Simulation summary

TaMo2ReS8 (Pmm2), +2% biaxial strain in the (010) plane
functional: PBE+D3(BJ)
remark: doubtful
average electron effective mass: 1.06 m0

8H-zinc sulphide (P6<sub>3</sub>mc), +1.6% biaxial strain in the (0001) plane
functional: PBE
harmonic average of the effective mass of holes over crystal directions: 0.373 m0
strain energy per atom: 4.052 meV/atom
average of the two in-plane principal stresses (tension taken as positive): 2.181 GPa
observed: unstrained ZnS (phase not stated): hole mass = 0.57 m_e (weighted average)

NaMoSO (R3m)
functional: PET-OMAD-S (machine-learned potential)
remark: without LO-TO splitting
highest phonon wavenumber at q = 0 (without LO–TO splitting): 497 cm^-1

rocksalt silver(I) bromide, +1% biaxial strain in the (111) plane, other dimensions held
functional: PBEsol
mean nearest-neighbour distance: 2.856 angstrom
shortest Ag–X distance (X in the first shell): 2.856 angstrom
longest Ag bond length in the first coordination shell: 2.856 angstrom

intermetallic Fe<sub>9</sub>PtNi<sub>2</sub> (P4/mmm)
functional: PBEsol
DOS near E<sub>F</sub> (about ±0.4 eV): 1.038 states/eV per atom
spin polarisation in the vicinity of the Fermi level: -44.34 %
max. atomic spin moment m<sub>s</sub>: 2.678 Bohr magnetons

NaCoGe<sub>3</sub>O<sub>8</sub> (Pc)
functional: PBE+U
formation energy per atom: -1.94 eV atom⁻¹

Zn2HfGeO6 (R3)
functional: WC
remark: doubtful
harmonic average of the effective mass of holes over crystal directions: 3.484 m0

ScBi2FeO6 (R3)
functional: PBEsol
remark: not the ground state; doubtful
average electron effective mass: 3.37 m0

intermetallic RhCo<sub>3</sub> (P-6m2)
functional: PBE
density: 9.681 g/cm3
mean nearest-neighbour distance: 2.506 angstrom
length of lattice vector a: 2.596 angstrom
cell length c: 8.219 angstrom
d<sub>min</sub>(Rh–any atom): 2.596 angstrom

scandium indium nitride (ScInN<sub>2</sub>) (R-3m), -0.8% biaxial strain in the (0001) plane
functional: PET-OMat-S (machine-learned potential)
strain energy per atom: 1.962 meV/atom
average of the two in-plane principal stresses (tension taken as positive): -3.233 GPa

intermetallic WMoCuAl<sub>5</sub> (P4/mmm), +0.8% biaxial strain in the (001) plane
functional: PW91
strain energy per atom: 2.065 meV/atom
average of the two in-plane principal stresses (tension taken as positive): 2.755 GPa

SnGe<sub>2</sub>Se<sub>3</sub> (Immm)
functional: WC
formation energy per atom: -0.34 eV atom⁻¹

orthorhombic iron(II) disulfide
functional: PBEsol
average electron effective mass: 1.43 m0

potassium lanthanum hafnium oxide (KLaHf<sub>2</sub>O<sub>6</sub>) (Fm-3m)
functional: PBE
G<sub>Hill</sub>: 96.04 GPa
Young's modulus E in the Hill approximation: 242.3 GPa
c<sub>11</sub>: 349.0 GPa
c<sub>12</sub>: 79.40 GPa
c<sub>44</sub>: 76.34 GPa

niobium molybdenum nitride (NbMo<sub>3</sub>N<sub>4</sub>) (P2/m), -1.5% uniaxial strain along [001], other dimensions held
functional: PBEsol
DOS near E<sub>F</sub> (about ±0.2 eV): 0.459 states/eV per atom
strain energy per atom: 6.135 meV/atom
σ (uniaxial, tension positive): -13.08 GPa

titanium molybdenum vanadium nitride (Ti<sub>2</sub>Mo<sub>2</sub>VN<sub>5</sub>) (I4mm)
functional: PBEsol
volume: 9.4 Å3/atom

BaMg2Bi2 (P-3m1), +3% biaxial strain in the (0001) plane
functional: GW (G0W0@PBE)
calculated lowest direct band-gap energy E<sub>dir</sub>: 0.696 eV

titanium chromium cobalt boride (TiCrCo<sub>2</sub>B<sub>2</sub>) (P-62m)
functional: PBE
net spin moment: 0.17 μB/atom

cesium lead tin bromide (Cs<sub>2</sub>PbSnBr<sub>6</sub>) (Fm-3m), +0.8% uniaxial strain along [001]
functional: revTPSS
harmonic average of the effective mass of holes over crystal directions: 0.115 m0

In<sub>2</sub>Al<sub>2</sub>AsSb<sub>3</sub> (Pmm2), +1.6% biaxial strain in the (100) plane, other dimensions held
functional: HSE06
calculated band gap: 0.71 eV

intermetallic Pr<sub>3</sub>Fe<sub>3</sub>Zn<sub>8</sub>Ga (Pm-3m)
functional: PBE
remark: 4f levels left out
calculated band gap on the k-point mesh, which may exceed the true gap (0 if below 0.1 eV): 0.00 eV

orthorhombic potassium niobium oxide, started as Amm2
functional: PBE
remark: doubtful: it includes the strain energy of another functional's geometry
total energy with respect to the P4mm structure: -2.82 meV/atom

InGaScAlO6 (Cm)
functional: PBE
length of lattice vector a: 12.89 angstrom
unit cell dimension b: 3.225 angstrom
cell length c: 6.060 angstrom
density: 4.777 g/cm3
mean nearest-neighbour distance: 1.912 angstrom
cell angle beta (conventional cell): 103.4 degrees

L12 MnPt<sub>3</sub>
functional: PBE
DOS near E<sub>F</sub> (about ±0.2 eV): 0.794 states/eV per atom
average band velocity magnitude at E<sub>F</sub>: 4.157 10⁵ m/s
spin polarisation in the vicinity of the Fermi level: 27.75 %
max. atomic spin moment m<sub>s</sub>: 3.741 Bohr magnetons
observed: ordered moment = 3.6 μB (Cu3Au type, for Mn, 77 K, atomically ordered)

SnSiGe<sub>2</sub> (R3m), +1% biaxial strain in the (10-10) plane
functional: PET-OMat-S (machine-learned potential)
strain energy per atom: 1.771 meV/atom
average of the two in-plane principal stresses (tension taken as positive): 1.116 GPa

YLu3Ni4Sb4 (P-43m), at 12 GPa
functional: PBEsol
remark: without LO-TO splitting
highest phonon wavenumber at q = 0 (without LO–TO splitting): 260 cm^-1

Co2GaAl2 (P3m1)
functional: MACE-MPA-0 (machine-learned potential)
remark: without LO-TO splitting
highest phonon wavenumber at q = 0 (without LO–TO splitting): 331 cm^-1

B1 zirconium monocarbide, +1.6% biaxial strain in the (110) plane
functional: r2SCAN
DOS near E<sub>F</sub> (about ±0.2 eV): 0.134 states/eV per atom
strain energy per atom: 10.39 meV/atom
average of the two in-plane principal stresses (tension taken as positive): 7.843 GPa

tungsten disulphide (WS<sub>2</sub>), nanosheet, +1% biaxial strain in its plane
functional: PBEsol
VBM depth below vacuum: 5.78 eV

Ruddlesden-Popper Sr2TiO4 (I4/mmm), +1% biaxial strain in the (110) plane
functional: rigid-ion Morse (force field)
strain energy per atom: 2.192 meV/atom
average of the two in-plane principal stresses (tension taken as positive): 2.488 GPa

scandium gallium aluminum nitride (ScGaAl<sub>2</sub>N<sub>4</sub>) (P-42m), -0.8% biaxial strain in the (001) plane
functional: PBE
calculated lowest direct band-gap energy E<sub>dir</sub>: 3.222 eV

rubidium gallium oxide (RbGaO<sub>2</sub>) (Fd-3m), +2% biaxial strain in the (001) plane
functional: LDA
remark: doubtful
harmonic average of the effective mass of holes over crystal directions: 1.967 m0